1. α-cristobalite SiO2(101) with 4.9 single silanols per nm², band of the rock of CH3 bonded to O (4 modes per cell) at the reacting site after the step O-Hf(OMe)3* + H2S → O-Hf(OMe)2(SH)* + MeOH (earlier: Hf(OMe)4 monomer binds at O-H and loses OMe as MeOH), 1.6 nm² cell: r2SCAN+rVV10 (remark: such values missed their lab check in r2SCAN+rVV10; the product may have lower forms) ν̃_harm of the band's lowest-wavenumber component 1174 cm^-1, harmonic wavenumber of the highest mode in the band 1182 cm^-1